First-principles data

According to PBEsol+DMFT, Mg$_{3}$Ir$_{2}$RhIn$_{3}$ [P-62m] has a calculated bandgap energy of 0.00 eV.

At the r2SCAN meta-GGA level, Sn3C2Si3 [P3m1] shows an electronic DOS in a window of about ±0.2 eV centered on the Fermi energy of 0.309 states/eV per atom.

At the r2SCAN meta-GGA level, Be2Pb2P3Sb [C2] (remark: without LO-TO splitting) shows a maximum zone-center phonon frequency (no LO-TO splitting) of 556 1/cm.

According to DFT (PBEsol), MgV$_{2}$S$_{5}$O [Cm] has a harmonic average of the effective mass of holes over crystal directions of 0.929 m₀, a G$_{H}$ of 11.08 GPa, a Hill-averaged Young's modulus of 29.92 GPa, a highest zone-center phonon frequency of the computed cell of 572.0 1/cm, a Hill-averaged Poisson ratio of 0.350 and a longitudinal sound velocity v$_{l}$ (polycrystalline) of 4.044 km/s.

According to CHGNet 0.3.0 (machine-learned potential), BeCdO$_{2}$ [I-42d] (at 6 GPa) has an average volume per atom of 10.3 Å³/atom.

According to DFT (PBEsol), Sc$_{2}$S$_{3}$ [R-3] (at 1.5 GPa) has an average volume per atom of 20.6 Å³/atom.

According to r2SCAN meta-GGA, Mo$_{2}$RhCo [Pmmm] has a ΔH$_{f}$ of 0.01 eV per atom.

According to DFT (PBEsol), ordered In$_{0.2}$Ga$_{0.4}$Al$_{0.4}$P [Imm2] has a bulk modulus B of 81 GPa.

According to DFT-LDA, NaLi$_{2}$AcP$_{2}$ [P-3m1] (-1.5% biaxial strain in the (0001) plane) has an average volume per atom of 18.8 Å³/atom.

According to PET-MAD-S 1.6 (machine-learned potential), MgNbCu$_{4}$ [F-43m] (remark: without LO-TO splitting) has a maximum zone-center phonon frequency (no LO-TO splitting) of 347 1/cm.

According to DD-RSH-CAM, In$_{2}$Al$_{3}$GaAs$_{4}$P$_{2}$ [Cm] has a calculated minimum direct energy gap of 1.477 eV.

At the r2SCAN meta-GGA level, HfPd6Zn [P4/mmm] shows a ΔH$_{f}$ of -0.63 eV per atom.